DFT results

beta-SiC, O-C pair (O_C–C_Si), 3C polytype, charge +1, spin 1/2, about C3v symmetry, nucleus: C with 4 Si at 1.87 to 1.89 Å, 3.55 Å from the atom with the most spin, mean of 3 alike; HSE06; isotropic ¹³C hyperfine coupling a: 7.19 MHz; axial ¹³C hyperfine coupling b (A∥ = a + 2b): 0.22 MHz; net spin on the atom (in its Voronoi cell): 0.001 electrons; net s spin on the atom (in its PAW sphere): 0.001 electrons
cubic C in Fd-3m, No. 227, Sn-N pair (Sn_C–N_C), charge 0, spin 1/2, about Cs symmetry, nucleus: C with 4 C at 1.53 to 1.55 Å, 2.35 Å from the atom with the most spin; r²SCAN on HSE06 geometries (remark: in a test radical the isotropic part was over 25% off the all-electron value); isotropic ¹³C hyperfine coupling a: 16.0 MHz; axial ¹³C hyperfine coupling b (A∥ = a + 2b): 1.50 MHz